Simulation summary

With DFT (r2SCAN), we obtain for AuRh<sub>3</sub>Y<sub>4</sub> (space group P4/mmm) a real part of the relative permittivity at 633 nm of -6.1 and an imaginary dielectric function ε<sub>2</sub>(633 nm) of 8.2.